tetragonal PtBa2O2F2 (I4/mmm) by SevenNet-l3i5 (machine-learned potential) => ΔEf -2.5 eV atom⁻¹
orthorhombic WBa2O5 (Pnma), shear strain of +1.5% between the [001] and [100] directions by PET-MAD-S 1.6+D3(BJ) (machine-learned potential) => E_strain 0.547 meV/atom, σ_shear 0.775 GPa
beta-tantalum heminitride, uniaxial strain ε = +1.2% along [1-100] by DFT (r2SCAN) => cell length a 5.334 Å, cell parameter along the c axis 4.916 Å, density 15.58 g/cm3, average nearest-neighbor distance ⟨dNN⟩ 2.146 Å, shortest Ta–neighbor distance in the first coordination shell 2.130 Å, distance from tantalum to the furthest atom in its first coordination sphere 2.173 Å [measured: unstrained Ta2N (P63/mmc): density 15.6 g/cm³ (300 K, bulk material); unstrained Ta2N (trigonal, P-31m): a = 5.255, c = 4.919 Å]
tetragonal Li2BaSiO4 (barium lithium orthosilicate) (I-42m), biaxially strained by +2% in the (100) plane, cell otherwise fixed by hybrid DFT (HSE06) => calculated bandgap energy 6.2 eV
NbRh2Co (Ama2) by PET-OMat-S (machine-learned potential) => arithmetic mean of the Voigt and Reuss shear moduli 102.0 GPa, Hill-averaged Young's modulus 264.9 GPa, νH 0.298, polycrystalline longitudinal sound velocity 5.792 km/s, polycrystalline transverse sound velocity 3.106 km/s, Debye characteristic temperature from elastic data 428.0 K
cubic Nb3Ba4LiO12 (Im-3m) by hybrid DFT (HSE06) => calculated bandgap energy 4.1 eV
V11Ir (Immm) by PET-OMat-S (machine-learned potential) => mean atomic volume 13 Å³ per atom
cubic TiSnPb2O6 (Fm-3m), biaxially strained by +1.5% in the (001) plane by DFT (r2SCAN) => density 8.552 g/cm3, average nearest-neighbor distance ⟨dNN⟩ 2.149 Å, shortest O–neighbor distance in the first coordination shell 1.934 Å, distance from oxygen to the furthest atom in its first coordination sphere 2.078 Å, strain perpendicular to the (001) plane -1.107 %